| Compound | Symmetry | Case | Method | Remark | Result |
|---|---|---|---|---|---|
| o-hafnium oxide | Pca21 | point defect Lu_Hf, total spin moment of 2 μB in the +1 charge state and 1 μB in the 0 charge state | r2SCAN | the same atoms are lower as another defect; one charge would lose its carrier to a band; the host itself traps this carrier about as well; this method missed its lab check | trap level Et − Ev (0/+1) -0.07 eV; trap depth Ec − Et (0/+1) 5.01 eV |
| low-density amorphous InGaZnO4 (5.53 g/cm³) | - | H atom (of a hydroxyl; nearest O at 0.974 and 2.00 Å; its O has Zn at 1.96 Å (which has 5 O), Zn at 2.11 Å (5 O), In at 2.26 Å (5 O)) at interstitial H (charge +1; as a hydroxyl; nearest metals Zn at 2.3 Å, Zn at 2.4 Å, In at 2.5 Å, Ga at 2.7 Å and Ga at 3.4 Å) | LAK on r2SCAN geometries | such values missed their lab check, which had only other elements; a learned potential made the glass | electric quadrupole coupling constant C_Q of the ²H nucleus 0.271 MHz; EFG asymmetry parameter η 0.03 |